Crystal, Symmetry, Case, Method, Remark, "Strain-induced change in formation energy of the defect in charge state +1 with the Fermi level at the valence band maximum, most favourable orientation, (001) biaxial strain of -2% [meV]", "Strain-induced change in formation energy of the defect in charge state +1 with the Fermi level at the valence band maximum, most favourable orientation, (001) biaxial strain of +2% [meV]"
zinc-blende GaAs, F-43m, "Cr on Ga's site, in its lowest form at each charge", HSE06, a charge isn't stable at this strain, 78, 107